With DFT-PBE, we obtain for the (11-20) surface of TiNiSi4 in R-3m (5.5 Å film) a work function of 4.63 eV.

With DFT (LDA), we obtain for the (010) surface of BaSrCuO3 in Imm2 (6.0 Å film) a work function of 3.43 eV.

With DFT (LDA), we obtain for the rock-salt nickelous oxide (110) surface (5.7 Å thick layer) (remark: doubtful) a work function of 5.32 eV. In experiments on NiO (Fm-3m), the work function is 6.3 eV (photoemission spectroscopy).

With DFT-PBE, we obtain for the (11-20) surface of Ge5Si2C in P3m1 (5.7 Å film) a work function of 4.52 eV.

Calculations on the (100) surface of PrFe2GaSb in I4mm (4.1 Å film) with DFT (LDA) (remark: doubtful) yield a work function of 4.28 eV.

Calculations on the (100) surface of TiVW2N2 in Imm2 (8.4 Å film) with r²SCAN+rVV10 yield a work function of 3.94 eV.

With DFT-PBEsol, we obtain for an arsenic-for-selenium substitution (AsSe) in a sheet of platinum(IV) selenide (1 of 24 replaced) (remark: doubtful) a work function of 5.42 eV.

Calculations on the InAuPdSn (11-20) surface in P3m1, trigonal (4.2 Å thick layer) with DFT-PBE yield a work function of 4.26 eV.

Calculations on a sheet of MgSiTe3 in R3m, rhombohedral (number of layers: 1) with DFT-r2SCAN (remark: doubtful) yield a work function of 5.84 eV.

Calculations on the Hf2CSi (100) surface in Pmn2_1, orthorhombic (8.0 Å thick layer) with DFT-PBEsol yield a work function of 4.04 eV.

With PW91, we obtain for the Ni3Fe (100) surface in Pmmn, orthorhombic (6.0 Å thick layer) a work function of 4.93 eV.

Calculations on the W2MoSi6 (001) surface in C222, orthorhombic (13.2 Å thick layer) with PW91 yield a work function of 4.27 eV.